| compound | symmetry | case | functional | remark | result |
|---|---|---|---|---|---|
| 1T-Se₂Ti | - | +1% equibiaxial strain in (0001) | r2SCAN+D3(BJ) | - | out-of-plane strain ε⊥ for the (0001) orientation -0.796 % |
| O₈Ti₃Zr | P2 | under 10 GPa | GFN1-xTB (tight binding) | doubtful: it relaxed to a cell whose proportions differ from the given one's by over 8% | cell volume per atom 9.1 Å³/atom |
| Ba₂NdO₆Pa | Fm3̄m | - | r²SCAN | - | maximum site-projected spin moment 2.878 Bohr magnetons |
| ABW-type AlCsO₄Si | - | [010]–[001] shear strain: +2.4% | GGA-PBEsol | - | strain energy 1.302 meV atom⁻¹; shear component of the stress tensor 1.070 GPa |
| Hf₃LaLiO₉Pb | P3m1 | - | GGA-PBE | - | ρ_calc 7.951 g/cm^3; mean NN distance 2.092 Å; a-axis length 5.828 Å; c-axis length 7.331 Å; average of the 3 shortest interatomic distances from the Pb site 2.471 Å |
| C₃GeSi₄ | Cm | [100]–[010] shear strain: +3.6% | GGA-PBEsol | - | near-Fermi-level density of states (DOS, window half-width ≈ 0.2 eV) 0.145 states/eV per atom |
| In3GaSe4 | P3m1 | - | PBEsol+D3 | - | lowest q = 0 optical phonon frequency ν_opt (minus sign if imaginary) 23.40 cm^-1 |
| Si₃TiV₄ | I4/mcm | -2.4% equibiaxial strain in (001) | r²SCAN | - | out-of-plane strain ε⊥ for the (001) orientation 1.935 % |